Bi1 Cl6 Li2 Tl1 in R-3 by r2SCAN+rVV10 → highest NQR line (Bi) 8.86 MHz, field gradient Vzz (Cl) 7.90 ×10²¹ V/m², field gradient's asymmetry (Cl) 0.21, quadrupole coupling size (Cl) 15.6 MHz, highest NQR line (Cl) 7.86 MHz
HfNI in R-3m by r2SCAN+SOC → valence spin splitting 0.00 meV, valence spin splitting coefficient α 0.00 eV Å, conduction spin splitting 0.00 meV, conduction spin splitting coefficient α 0.00 eV Å
Ag2 S6 Ti2 Zr1 in P-31m by r2SCAN → nearest neighbours (Ti–S) 2.50 Å, nearest neighbours (Zr–S) 2.55 Å, nearest neighbours (Ag–S) 2.72 Å
strontium magnesium disilicate in P21/c by r2SCAN shifted to the HSE06 gap → refractive index at long wavelengths 1.64, electronic permittivity 2.69, refractive index at 589 nm 1.65, birefringence at long wavelengths 0.015, birefringence at 589 nm 0.015, Abbe number 68
MgCrF6 in P312 by r2SCAN+U → energy above hull 21 meV/atom, density 3.54 g/cm³
K2Fe2SeS3 in P1 by r2SCAN+rVV10 shifted to the HSE06 gap → refractive index at 589 nm (at 13° from b) 2.42, refractive index at 589 nm (at 39° from c) 2.60, refractive index at 589 nm (at 12° from a) 2.85
Au1 K3 Na2 P2 in P63/mmc by HSE06 → calculated band gap 1.25 eV
Ag5GeO4 in P21/c by r2SCAN → nearest neighbours (Ge–O) 1.76 Å, nearest neighbours (Ag–O) 2.22 Å
C12H9ClN2O4S in Cc by r2SCAN+rVV10 → electrons per atom (filled shells, N 2p) 2.9, band centre from the valence band top (filled shells, N 2p) -6.10 eV, electrons per atom (filled shells, S 3p) 1.5, band centre from the valence band top (filled shells, S 3p) -7.39 eV, electrons per atom (filled shells, Cl 3p) 5.0, band centre from the valence band top (filled shells, Cl 3p) -2.69 eV
Br6 Cs2 Hg1 Ta1 in Pmmn by r2SCAN+rVV10 → energy above hull 114 meV/atom, cohesive energy 3.25 eV/atom, density 4.61 g/cm³, formation energy with spin-orbit coupling -1.288 eV/atom
Cd2 H2 O6 S1 in C2/c by r2SCAN+SOC → valence spin splitting 0.00 meV, valence spin splitting coefficient α 0.00 eV Å, conduction spin splitting 0.00 meV, conduction spin splitting coefficient α 0.00 eV Å
K2 Mo1 O8 P1 Yb1 in Ibca by r2SCAN → sizes of spin moments (with spin-orbit coupling, Yb) 0.87 μB, net spin moment (with spin-orbit coupling) 0.92 μB per formula unit
magnesium hexafluorotitanate in R-3 by r2SCAN → electron density of states mass 48 m_e, effective density of conduction states at 300 K 8.4e+21 per cm³, distance to the next conduction band 0.00 eV, hole mass 7.2 m_e, hole density of states mass 15 m_e, effective density of valence states at 300 K 1.4e+21 per cm³
thallium triiodide in Pnma by r2SCAN+rVV10 → energy above hull 0.0 meV/atom, cohesive energy 2.06 eV/atom, density 6.16 g/cm³, formation energy with spin-orbit coupling -0.335 eV/atom
As1 Ca1 Mg2 N1 in P4/mmm by HSE06 → calculated band gap 0.62 eV
NbIrS4 in Pmn21 by r2SCAN+rVV10 → hole density of states mass 3.6 m_e, effective density of valence states at 300 K 1.7e+20 per cm³, distance to the next valence band 0.00 eV
Rh3 Ti5 in P4/mmm by r2SCAN → permittivity at 633 nm (ε1) 3.0, permittivity at 633 nm (ε2) 29
Al2 Fe2 Ir1 Rh1 Ti2 in P-4m2 by r2SCAN → electrons per atom (filled shells, Ir 5d) 8.0, band centre from the valence band top (filled shells, Ir 5d) -3.83 eV, electrons per atom (filled shells, Al 3p) 2.5, band centre from the valence band top (filled shells, Al 3p) -3.67 eV
BiCmS3 in Pnma by r2SCAN → electrons per atom (filled shells, Bi 6s) 1.9, band centre from the valence band top (filled shells, Bi 6s) -10.09 eV, electrons per atom (filled shells, Bi 6p) 2.1, electrons per atom (filled shells, Cm 6d) 1.9, electrons per atom (filled shells, Cm 5f) 7.1, band centre from the valence band top (filled shells, Cm 5f) -2.35 eV
CuGaGe13Si17 in Pm by r2SCAN → mean Bader basin volume (Cu) 18.4 Å³, mean Bader basin volume (Ga) 18.9 Å³, mean Bader basin volume (Ge) 22.8 Å³, mean Bader basin volume (Si) 20.0 Å³
C1 Co1 Gd1 in P42/mmc by r2SCAN → mean Bader basin volume (Gd) 16.6 Å³, mean Bader basin volume (Co) 16.9 Å³, mean Bader basin volume (C) 13.5 Å³
GaSbO4 in Cmmm by r2SCAN → hole mass (along a) 1.1 m_e, hole mass (along b) 1.7 m_e, hole mass (along c) 1.9 m_e
Ba2 Ga3 Rh2 in C2/m by r2SCAN → reflectance (450 nm) 45 %, reflectance (550 nm) 48 %, reflectance (633 nm) 50 %, reflectance (650 nm) 51 %
Ni4 Sc1 Si1 in Cmmm by r2SCAN → unscreened plasma energy of free electrons 4.54 eV, least unscreened plasma energy over polarisations 4.12 eV, lowest plasmon 16.27 eV, plasmonic quality −ε1/ε2 at 633 nm 0.40, sunlight absorbed by an opaque piece 35 %, daylight through a 10 nm film 28 %